Calculated properties

GGA-PBEsol gives antipolar orthorhombic (Pbca) Hf0.5Zr0.5O2 with Al on 12.5% of the cation sites, Si on 6.25% of the cation sites and compensating vacancies on 3.12% of the O sites (stress-free, one quasi-random Hf13Zr13Al4Si2O62 cell) (remark: not checked against measurements; the polar phase is strongly distorted) an E − E_Pca2_1 of -16.9 meV per formula unit.

HSE06 on r2SCAN geometries (VASP) predicts that Bi_As at the (111) extrinsic stacking fault in GaAs (gallium arsenide) in F-43m (charge 0, relative to its site in the bulk) (remark: not checked against measurements) has a segregation energy in a cubic-stacked layer 1.2 Å from the fault centre towards the cation face of -0.004 eV and an E$_{site}$ (hexagonal stacking, 2.0 Å from the fault midplane toward the anion face) of -0.026 eV.

DFT-LDA gives Mg,Nb-codoped polar orthorhombic ZrO$_2$ (Pca2₁) with 3.12% Mg and 6.25% Nb on the cation sites (stress-free, one quasi-random Zr29Nb2MgO64 cell, single domain, axis 1 the long one and 3 along the polarization as counted from fluorite) (remark: not checked against measurements) an elastic stiffness constant C$_{11}$ of 391 GPa, an elastic stiffness constant C$_{22}$ of 385 GPa, an elastic stiffness constant C$_{33}$ of 367 GPa, an elastic stiffness constant C$_{23}$ of 128 GPa, an elastic stiffness constant C$_{13}$ of 122 GPa and an elastic stiffness constant C$_{12}$ of 159 GPa.

PBEsol on r2SCAN+rVV10 geometries predicts that a T-phase (P42/nmc) HfO$_2$ (110) film with 6 layers of metal ions and vacuum on both sides (indexed on a 3.6 × 3.6 × 5.2 Å cell, with 1 H2O taken up on each face per 26 Å² cell) (remark: the same calculation in r2SCAN+rVV10 missed its lab check; it may have no barrier to the lower form; the bare film was held to its symmetry; only metastable) has an E$_{ads}$ per H$_2$O on the clean slab (negative if exothermic) of -1.955 eV.

r2SCAN + transition-state theory with r2SCAN vibrations predicts that a vacant Ca site on the Ca/Si-terminated (001) facet of CaSi (structure type CrB) (ideal cut) (remark: this method missed its lab check on pure metals' adatoms; its lowest form is Si vacancy plus Si on Ca's site; a lower path may exist; may not be converged with the cell's size; this ideal face wouldn't be stable in equilibrium; uses lower magnetic states in which it wasn't relaxed) has a log10 of the mass-transfer surface diffusivity δ$_s$·D$_s$ in cm^3/s across [100] at 100 °C, stoichiometric composition of -57.4, a log10 of the mass-transfer surface diffusivity δ$_s$·D$_s$ in cm^3/s across [100] at 300 °C, stoichiometric composition of -40.4 and a log10 of the mass-transfer surface diffusivity δ$_s$·D$_s$ in cm^3/s across [100] at 400 °C, stoichiometric composition of -35.7.

transition-state theory on HSE06-D3(BJ)//r2SCAN+rVV10 predicts that the reaction O-[C5H13O2Si]* + MoO2Cl2 → O-MoO2Cl* + [C5H13O2Si]Cl* at a full inhibitor layer of trimethoxy(propyl)silane (bound by Si(nPr)(OMe)3 + H* → SiC5H13O2* + CH4O; 2.3 per nm²), less one molecule per cell, on hydroxylated monoclinic ZrO2(-111), with 4.5 bridging OH per nm² (1.33 nm² cell, gas at 10 Pa) (remark: not checked against measurements; the product can fall back, so it assumes a further step that takes 1 s; with estimated vibrations) has a log10 of net reaction events per site per second at 250 °C, disregarding competing reactions of -10.5, a log10 of net reaction events per site per second at 400 °C, disregarding competing reactions of -8.1 and a log10 of net reaction events per site per second at 550 °C, disregarding competing reactions of -6.6.

rev-vdW-DF2 predicts that θ-CuAl$_2$(001) slab with Al termination and a NH adsorbate layer (1.46 nm² cell) (remark: lies above a mixture of thinner and denser layers in rev-vdW-DF2) has an electron work function at a surface coverage of 6.2 nm⁻² of 2.52 eV, an average QTAIM (Bader) charge per adsorbate at 6.2 nm⁻² of -1.67 e, an electron work function at a surface coverage of 8.2 nm⁻² of 2.50 eV and an average QTAIM (Bader) charge per adsorbate at 8.2 nm⁻² of -1.61 e.

optB88-vdW//r2SCAN+rVV10 predicts that the reaction O-[C5H13O2Si]* + HfCp2Me2 → O-Hf(C5H5)2Me* + [C5H13O2Si]Me (HfCp2Me2 = bis(cyclopentadienyl)dimethylhafnium) at a full inhibitor layer of trimethoxy(propyl)silane (bound by Si(nPr)(OMe)3 + H* → SiC5H13O2* + CH4O; 2.8 per nm²), less one molecule per cell, on amorphous SiO$_2$ with 4.1 OH/nm² (1.45 nm² cell) (remark: not checked against measurements; a higher saddle may lie on the way; from a constrained structure, not a true saddle; one patch of a glass that a learned potential made; the slab has a lower form) has a transition-state level, with the zero of energy at the separated reactants of 1.37 eV and an E$_{TS}$ − E$_{IS}$, with the adsorbed state as initial state (IS) of 2.44 eV.

HSE06 + Boltzmann transport with a constant relaxation time gives D8m W$_5$Si$_3$ (r2SCAN structure) (remark: the same calculation in r2SCAN missed its lab check on Hall coefficients for a constant mean free path; a component's sign depends on the scattering that is assumed) an ordinary R$_H$ at 295 K (H ∥ a, low-field limit, negative if electron-like) of -2.06 ×10⁻¹⁰ m³/C, an initial slope dρ_H/dB of the ordinary Hall resistivity at 295 K for B ∥ c (negative if electron-like) of 2.00 ×10⁻¹⁰ m³/C and a 295 K ordinary Hall coeff. (low field, avg. over directions, − for electrons, + for holes) of -0.708 ×10⁻¹⁰ m³/C.

HSE06 + transition-state theory with r2SCAN prefactors predicts that the V_O-2H complex in a-InGaZnO with In:Ga:Zn = 1:4:1 (mean over sites) (remark: a learned potential made the glass; not checked against measurements) has a log10 rate constant (s⁻¹) for the lowest-barrier formation of H$_2$ from two metal-bound H, q = 0, T = 100 °C of -5.6, a log10 rate constant (s⁻¹) for the lowest-barrier formation of H$_2$ from two metal-bound H, q = 0, T = 250 °C of -0.2 and a log10 rate constant (s⁻¹) for the lowest-barrier formation of H$_2$ from two metal-bound H, q = 0, T = 400 °C of 2.9.

scalar-relativistic PBE0 predicts that the platinum–gold neutral-atom pair in isolation (lowest electronic state found, head-on collision, by centre-of-mass energy) (remark: not checked against measurements) has a minimum internuclear distance at a collision energy of 300 eV of 1.029 Å, a minimum internuclear distance at a collision energy of 1000 eV of 0.787 Å and a minimum internuclear distance at a collision energy of 3000 eV of 0.594 Å.

GGA-PBEsol predicts that the step along [011] on the Al-terminated (100) surface of NiAl intermetallic in Pm-3m (unreconstructed, one layer high, from the vicinal (6 -1 1) surface with terraces 12.2 Å wide, third lowest-energy edge termination in PBEsol at midway chemical potentials, whose least coordinated atom is Al with 4 neighbours, with 1 more Al atom per period than the crystal and its terraces would have, for the Al atom with 4 neighbours within 2.98 Å) has an outward displacement from the bulk position normal to the vicinal surface of -0.22 Å and an average relative bond-length change Δd/d$_{bulk}$ of -3.7 %.

DFT-LDA gives wurtzite GaN doped with 33.3% Sc on the cation sites ((0001) film at +3% biaxial strain, one quasi-random Ga32Sc16N48 cell) (remark: the same calculation in r2SCAN+rVV10 missed its lab check) a high-frequency dielectric constant perpendicular to the c axis of 6.34 and an electronic contribution-only relative permittivity ε$_∞$,33, 3 ∥ c of 6.54.

harmonic transition-state theory on rev-vdW-DF2 predicts that the reaction cyclo[C(CCH)CHCHCHCHCH]* → cyclo[C(CCH)CCHCHCHCH]* + H* on Mo(110) precovered with 10.7 O per nm² (1.12 nm² cell) (remark: this method missed its lab check on clean surfaces' barriers; the layer rearranges into a higher form than its reference, and a lower one may exist; the layer has a lower arrangement that the search missed) has a log10 of the forward rate constant in s⁻¹ at 200 °C of -0.2, a log10 of the forward rate constant in s⁻¹ at 300 °C of 2.1 and a log10 of the forward rate constant in s⁻¹ at 400 °C of 3.8.

ωB97M-V//ωB97X-D3(BJ) predicts that gaseous ZnEt(OMe) (name: ethyl(methoxo)zinc) has an O 2p weight in the hole orbital created by vertical ionization of 78 %, a H 1s weight in the hole orbital created by vertical ionization of 13 %, a C 2p weight in the hole orbital created by vertical ionization of 4 % and a root-mean-square radius of the orbital emptied on vertical ionisation of 1.3 Å.

HSE06-D3(BJ)//r2SCAN+rVV10 with a ωB97M-V cluster correction gives the etch step (*Ge)2GeCl2 + Cl(g) → (*Ge)GeCl3 + *Ge• (Cl• breaking the Ge-Ge back bond; once the site has reacted with 1 Cl2) on mono-Cl-terminated Ge(100)-(2×1) (one Cl bonded to each dimer atom) (1.28 nm² cell) (remark: r2SCAN+rVV10 missed its lab check on barriers; includes the strain of a crowded layer; semilocal DFT tends to lower or remove radicals' barriers; the path was followed in a higher electronic state; without the halogen atom's spin-orbit coupling) a relative energy of the transition state, with the separated reactants as zero of -0.02 eV.

scalar-relativistic PBE0 gives the boron–chromium neutral-atom pair in isolation (lowest electronic state found, head-on collision, by centre-of-mass energy) (remark: not checked against measurements) a minimum internuclear distance at a collision energy of 1 eV of 1.437 Å, a minimum internuclear distance at a collision energy of 3 eV of 1.306 Å, a minimum internuclear distance at a collision energy of 10 eV of 1.101 Å, a minimum internuclear distance at a collision energy of 30 eV of 0.900 Å, a minimum internuclear distance at a collision energy of 100 eV of 0.688 Å and a minimum internuclear distance at a collision energy of 300 eV of 0.4976 Å.

transition-state theory on RPBE predicts that a single Mo adatom on Co(10-10) (remark: the same calculation in r2SCAN+rVV10 missed its lab check on barriers; functionals disagree on its spin) has a site-to-site jump frequency per path along the second-easiest direction at 25 °C of 2.5e-08 s⁻¹, a site-to-site jump frequency per path along the second-easiest direction at 100 °C of 0.00025 s⁻¹, a site-to-site jump frequency per path along the second-easiest direction at 250 °C of 8.9 s⁻¹ and a site-to-site jump frequency per path along the second-easiest direction at 400 °C of 3000 s⁻¹.

r²SCAN gives a Ga atom (neighbours O at 1.84, 1.87, 1.88 and 1.89 Å; nearest metal In at 2.95 Å; 4.27 Å from the defect) at an O vacancy (charge +1; the missing O was bonded to 1 In and 2 Ga; nearest metals Ga at 1.5 Å, Ga at 1.9 Å, In at 2.4 Å, Ga at 3.5 Å and Ga at 3.5 Å) in indium gallium oxide (amorphous, 1 In per 2 Ga) (remark: not checked against measurements; a learned potential made the glass; this method's Ga and In couplings were 30 to 70% too small in two measured radicals; the isotropic part lacks core polarization; this form is never the stable one in HSE06) a Fermi contact term of the ⁶⁹Ga nucleus of 130 MHz, a smallest-magnitude principal value of the ⁶⁹Ga hyperfine tensor of 125 MHz, a ⁶⁹Ga HFC tensor principal value of intermediate magnitude of 125 MHz and a ⁶⁹Ga HFC tensor principal value of greatest magnitude of 140 MHz.

harmonic transition-state theory on rev-vdW-DF2 gives the reaction of adsorbed Si$_3$H$_8$ with adsorbed Cl to form adsorbed SiH$_3$SiH$_2$SiH$_2$ and HCl on silicon-terminated RhSi(011) (MnP-type structure with b < a < c) (remark: this method missed its lab check on barriers; only an estimate, as no saddle converged) a log10 of the forward rate coefficient in s⁻¹ per surface site at 200 °C, for unit coverages of the reactants of 1.6, a log10 of the forward rate coefficient in s⁻¹ per surface site at 300 °C, for unit coverages of the reactants of 3.8, a log10 of the forward rate coefficient in s⁻¹ per surface site at 400 °C, for unit coverages of the reactants of 5.4 and a log10 of the reverse rate constant in s⁻¹ at 300 °C, per site at unit coverages of 4.1.

r2SCAN with semicore states predicts that a Ga atom (bonded to 4 O at 1.83 to 1.89 Å) (the higher in coupling of 2 such) in amorphous InGaZnO4 of low density (5.24 g/cm³) (defect-free, quenched sample 4) (remark: such values missed their lab check; a learned potential made the glass) has a C_Q(⁷¹Ga) of 16.6 MHz.

r2SCAN-D4//ωB97X-D3(BJ) predicts that the gas-phase dissociation Ir(C5Me5) → Ir + C5Me5 (remark: not checked against measurements; includes a large, rough spin-orbit shift; a ground state's spin is unsure) has a BDE at 0 K of 3.21 eV.

r2SCAN-D4//ωB97X-D3(BJ) predicts that gaseous Ni(CO)2 (name: dicarbonylnickel) (remark: not checked against measurements; the double hybrid and the other functionals disagree) has a vertical IE of 8.44 eV, an EA_v of 0.64 eV, an EA_ad of 0.78 eV and a negative-ion vertical detachment energy of 0.96 eV.

optB88-vdW//rev-vdW-DF2 predicts that the reaction SiH$_4$* + I* → SiH$_3$* + HI* on Si-terminated tetragonal MoSi$_2$(112) (remark: the same calculation in rev-vdW-DF2 missed its lab check) has an E$_a$ relative to separately adsorbed reactants of 1.21 eV.

scalar-relativistic r2SCAN gives an isolated pair of neutral Kr and Pt atoms (lowest electronic state found, spin-unrestricted) a difference between the numbers of majority- and minority-spin electrons at 0.8 Å of 0.00, a difference between the numbers of majority- and minority-spin electrons at 0.9 Å of 0.00, a difference between the numbers of majority- and minority-spin electrons at 1 Å of 0.00, a difference between the numbers of majority- and minority-spin electrons at 1.1 Å of 0.00, a difference between the numbers of majority- and minority-spin electrons at 1.2 Å of 0.00 and a difference between the numbers of majority- and minority-spin electrons at 1.3 Å of 0.00.

r2SCAN+rVV10 gives one CO molecule in C$_{96}$H$_{54}$ model of a-C:H at 36 at% H (at one cell's bottleneck, in a ring of 17 C atoms, centred 1.63 Å from the nearest atom of the undisturbed glass, closest contact O to H 2.03 Å) (remark: not checked against measurements; the glass is a bond-switching model; for the intact gas, which may also react with the glass) a gas permeation barrier, taken as the maximum insertion energy along the easiest path through the glass with respect to the free gas of 1.69 eV, an activation energy for diffusion, from the most stable site to the top of the easiest path through the glass of 1.91 eV and a permeation-barrier zero-point correction ΔE$_{ZPE}$ of 0.06 eV.

r²SCAN gives an O atom (neighbours Zn at 1.97 Å (which has 3 O), In at 2.10 Å (5 O), In at 2.21 Å (6 O), Zn at 2.23 Å (4 O); 2.64 Å from the defect) at an O vacancy holding one H (charge +1; as H on metal; the missing O was bonded to 4 Zn; nearest metals Zn at 1.7 Å, Zn at 2.0 Å, Zn at 2.4 Å, Zn at 2.6 Å and Zn at 3.4 Å) in indium zinc oxide (amorphous, 1 In per 3 Zn) (remark: not checked against measurements; a learned potential made the glass; includes a lasting rearrangement of the glass; without the cell's charged background, about 0.2 eV higher per unit of positive charge; with the core hole its sign may differ) an O 1s binding energy shift in the initial-state approximation, relative to the O mean in the pristine film of 0.27 eV and a change in the atom's initial-state O 1s binding energy on introducing the defect of 0.57 eV.

rev-vdW-DF2//r2SCAN+rVV10 gives the TiCl$_4$ adsorption complex on an isolated two-dimensional MoSe$_2$ single layer (coverage 0.66 per nm², intact) (remark: not checked against measurements) an adsorption energy, defined as E(adsorbate/surface) − E(surface) − E(free adsorbate) of -0.39 eV.

r2SCAN ΔSCF on r2SCAN+rVV10 geometries gives a surface N atom (bonded to 3 Al, and to Si of the adsorbate; 0.2 Å above the adsorbate-free surface's top heavy atom) beside reacted SiCl4 (split into Cl3Si (on Al and N) and Cl (on Al)) on AlN(10-10) (clean surface) (coverage 1.08 per nm²) (remark: its lab check passed, but had no case like this; other products may be lower) a N 1s core ionization energy (relative to the vacuum level of the surface with no adsorbate, calibrated using one experimental peak) of 402.63 eV, a ΔBE(N 1s) vs. the substrate peak of 1.52 eV, an initial-state contribution to the N 1s core-level shift relative to the substrate peak of 1.39 eV and a final-state (screening) contribution to the N 1s binding energy shift from the substrate line of 0.13 eV.

r2SCAN+rVV10 predicts that isolated K atom on substrate-free 1H-WS$_2$ single layer with a through-thickness S divacancy, one S atom missing from each face at the same lateral site (where it lands, in a periodic sheet of 79 atoms) has an ε$_{HOMO}$ relative to E$_{vac}$ on the atom's side of -4.19 eV and a LUMO energy referenced to vacuum at the atom-bearing face of -3.74 eV.

r2SCAN+rVV10 predicts that the band of the O-H stretch of hydrogen-bonded OH bonded to two Al (one mode per cell) at the reacting site after the step O-H* + SiCl4 → O-SiCl3* + HCl on hydroxylated α-Al$_2$O$_3$(0001) surface with 15.3 bridging OH groups per nm² (1.4 nm² cell) (remark: such values missed their lab check in r2SCAN+rVV10; the product may have lower forms; rough for a hydrogen-bonded group) has a band position with Morse anharmonic correction of 3563 1/cm.

binary-encounter-Bethe (BEB) theory on Hartree-Fock orbitals with an ωB97M-V threshold predicts that gaseous Ag(PH3) (name: (phosphine)silver) (remark: not checked against measurements; Hartree-Fock's electronic state may differ from DFT's) has a total ionization cross section at an incident electron energy of 50 eV of 9.93 Å², a total ionization cross section at an incident electron energy of 70 eV of 10.1 Å², a total ionization cross section at an incident electron energy of 100 eV of 9.67 Å², a total ionization cross section at an incident electron energy of 200 eV of 7.67 Å², a total ionization cross section at an incident electron energy of 500 eV of 4.58 Å² and a total ionization cross section at an incident electron energy of 1000 eV of 2.81 Å².